r2SCAN+rVV10 gives the band of the skeletal bend at CH bonded to two C and Hf (mixed with the skeletal bend at Hf bonded to five C, two N and O; bend of CH bonded to two C and Hf; the higher in wavenumber of 2 such; 2 modes per cell) at the reacting site before the step O-Hf(C5H5)(NMe2)2* → O-HfH(C5H5)(NMe2)* + MeN=CH2 (earlier: HfCp(NMe2)3 binds at O-H and loses NMe2 as HNMe2) on α-cristobalite SiO$_{2}$(101) with a single-silanol density of 4.9 nm⁻² (in-plane cell area of 1.6 nm²) (remark: not checked against measurements) an IR intensity per cell with the field normal to the surface of 0.3 km/mol.
r2SCAN+rVV10 predicts that the band of the antisymmetric B-H stretch of BH2 bonded to two Ge (one mode per cell) at the reacting site after the step BH3(g) → BH2* + H* (at the two atoms of one dimer (bare Ge and bare Ge)) on clean Si(001)-2×1 (2.4 nm² cell) (remark: not checked against measurements; this method's intensities are noisy on Si and Ge, and weak ones by twofold or more; the product may have lower forms) has an IR intensity per cell with the field normal to the surface of 0.1 km/mol.
rev-vdW-DF2 gives the band of the symmetric N-H stretch of hydrogen-bonded NH2 bonded to Si (the higher in wavenumber of 2 such; 2 modes per cell) at the reacting site after the step N-MoF5* + N2H4 → N-MoF4(NHNH2)* + HF (earlier: MoF6 binds at N-H and loses F as HF; one surface proton had also moved) on β-Si3N4(0001) with 6.0 NH2 and 6.0 NH per nm² (1.5 nm² cell) (remark: not checked against measurements; the product may have lower forms) an IR intensity per cell with the field normal to the surface of 16 km/mol.